Computed values

At the r2SCAN+rVV10 level, the reaction Cu(acac)2 → Cu(acac)* + acac* (dissociative adsorption) on clean molybdenum (110) surface (1.12 nm² cell) (remark: crowded by its periodic images; the saddle covers only a later part of the step; the saddle may be that of another motion) shows a Bader charge of the reacting Mo atom at the transition state of 0.40 e and a Bader charge of the reacting Cu atom at the transition state of 0.56 e.